DFT results

r2SCAN gives MoTeO6 [R-3] an effective mass of holes in the a–b plane of 4.0 m_0 and a hole mass parallel to the c-axis of 2.5 m_0. r2SCAN gives SrGeO3 [C2/c] a mean net atomic charge of Sr from Bader analysis of 1.66 e, a mean net atomic charge of Ge from Bader analysis of 2.43 e and a mean net atomic charge of O from Bader analysis of -1.36 e.